Ge2Zn3As2O2 (I4/mmm) / SevenNet-0 (machine-learned potential) / volume 16.4 Å³ per atom
B2Te5 (I4/m) / PBE+D3(BJ) / electron effective mass 0.36 electron masses
InAlN2 (P3m1), +2% axial strain along [0001] at fixed cross-section / WC / calculated smallest direct gap 0.699 eV; vs measured: Al0.5In0.5N (alloy, wurtzite, P63mc): optical gap = 2.56 eV (film, sputtered on sapphire, degenerate n-type 10^20-10^21 cm-3, Burstein-Moss shifted)
Sr3Ti2RuO9 (P4/mmm) / DFT-r2SCAN / formation energy -2.99 eV per atom
rock-salt ZrN (Fm-3m) / DFT-r2SCAN / density of states within about 0.2 eV of the Fermi level 0.327 states/eV per atom / mean Fermi velocity 10.39 10⁵ m/s
SnGe (F222), -1.2% equibiaxial strain in (100) / PET-MAD-S 1.6 (machine-learned potential) / volume 22.9 Å³ per atom
WCr3O8 (Cmmm) / DFT-PBEsol / longest distance from Cr to its first shell of neighbours 1.975 Å
SnO (Cmce), initial space group Cmc21 / DFT-r2SCAN (remark: doubtful: it includes the strain energy of another functional's geometry) / energy relative to the Cmce structure 0.010 meV/atom
Ga (I-43d), +1% equibiaxial strain in (111) / PBE+D4 / calculated band gap 0.00 eV; vs measured: unstrained Ga (phase not stated): band gap = 0 eV (a metal, no gap)
NbWC (P3m1) / DFT-PBEsol / formation energy -0.36 eV per atom
Sn2GeSeTe2 (P3m1) / DFT-PBEsol / formation energy -0.26 eV per atom
BaPbO2 (Pma2), [100] axis strained uniaxially by +2% / rev-vdW-DF2 / lattice constant a 5.346 Å / lattice constant b 5.563 Å / lattice constant c 5.422 Å / density 7.754 g/cm³ / mean distance to the nearest neighbour 2.360 Å / shortest distance from O to its first shell of neighbours 2.245 Å